Computed values

When a Ca dopant on a K site (Ca(K)) in monoclinic KCuBi2S4 (#4) (1 in 4) is calculated with r2SCAN, the lattice constant a is 4.117 angstrom, the b lattice parameter is 14.10 angstrom, the c-axis lattice parameter is 7.007 angstrom, the average nearest-neighbor distance at the 8-coordinate dopant site is 3.117 angstrom and the relative variation of the volume per atom is -2.303 %.

When Mg2LaZn4 (I4/mmm) is calculated with r2SCAN, the lattice constant a is 6.958 angstrom and the c-axis lattice parameter is 5.598 angstrom.

We ran PBEsol on orthorhombic Y2Ir3AuSi4 (#21) and found that its lattice constant a is 5.815 angstrom, its b lattice parameter is 5.826 angstrom and its c-axis lattice parameter is 9.914 angstrom.

We ran r2SCAN on Sn3SiGe4 (Cm) and found that its lattice constant a is 7.327 angstrom, its b lattice parameter is 4.231 angstrom and its c-axis lattice parameter is 27.90 angstrom.

We ran r2SCAN on La2Ga2Sn (P4/mbm) and found that its lattice constant a is 7.499 angstrom and its c-axis lattice parameter is 4.698 angstrom.

We ran r2SCAN on a Pt dopant on a Pd site (Pt(Pd)) (next to 6 Cu and 6 Pd) in rhombohedral Pd6Ag2Cu3 (#166) (16.7% Pt) and found that its lattice constant a is 2.759 angstrom, its c-axis lattice parameter is 72.56 angstrom, its average nearest-neighbor distance at the 12-coordinate dopant site is 2.698 angstrom and its relative variation of the volume per atom is 0.186 %.

We ran r2SCAN on a Cs dopant on a Fr site (Cs(Fr)) in cubic Fr2CoF6 (#225) (12.5% Cs) (remark: doubtful: the cell may not be fully relaxed) and found that its lattice constant a is 9.054 angstrom, its average nearest-neighbor distance at the 12-coordinate dopant site is 3.216 angstrom and its relative variation of the volume per atom is -1.048 %.

We ran rVV10 on I substituting for Te (next to 3 Mo) in MoVS3Te (P3m1) (25% I) and found that its lattice constant a is 3.310 angstrom, its c-axis lattice parameter is 25.34 angstrom, its average nearest-neighbor distance at the 3-coordinate dopant site is 2.869 angstrom and its relative variation of the volume per atom is 0.123 %.

When B5N4As (Imm2) is calculated with r2SCAN, the lattice constant a is 2.728 angstrom, the b lattice parameter is 13.81 angstrom and the c-axis lattice parameter is 3.842 angstrom.

We ran r2SCAN on Pd substituting for Ru in Ca2Ru2O7 (I41/amd) (1 in 8) and found that its lattice constant a is 7.190 angstrom, its c-axis lattice parameter is 10.17 angstrom, its average nearest-neighbor distance at the 6-coordinate dopant site is 2.012 angstrom and its relative variation of the volume per atom is 0.161 %.

When Ag substituting for Au in Au2Cu13 (P-1) (1 in 4) is calculated with r2SCAN, the lattice constant a is 5.763 angstrom, the b lattice parameter is 5.820 angstrom, the c-axis lattice parameter is 6.367 angstrom, the average nearest-neighbor distance at the 12-coordinate dopant site is 2.638 angstrom and the relative variation of the volume per atom is -0.184 %.

We ran r2SCAN on a Zn dopant on a Ge site (Zn(Ge)) in tetragonal SrPdCuGe2 (#119) (1 in 10) and found that its lattice constant a is 4.350 angstrom, its c-axis lattice parameter is 10.20 angstrom, its average nearest-neighbor distance at the 5-coordinate dopant site is 2.613 angstrom and its relative variation of the volume per atom is 0.484 %.